Simulation summary

According to MACE-MPA-0 (machine-learned potential), ZrGeN$_{2}$ (P4/mmm) has a lowest optical phonon at the zone centre (negative if imaginary) of -313.3 cm⁻¹.

At the r2SCAN level, WMoO6 (Fm-3m) (-2.4% biaxial strain in the (001) plane) shows a density of 5.934 g/cm³, a mean distance to the nearest neighbour of 1.855 Å, a shortest distance from Mo to its first shell of neighbours of 1.838 Å, a longest distance from Mo to its first shell of neighbours of 1.932 Å and a strain normal to the (001) plane of 0.542 %.